amorphous InGaZnO4 of low density (5.53 g/cm³), O atom (bonded to 3 In at 2.04 to 2.19 Å), defect-free, quenched sample 3; r2SCAN (remark: such values missed their lab check; a learned potential made the glass); quadrupole coupling C_Q of ¹⁷O: 4.94 MHz; field-gradient asymmetry η: 0.89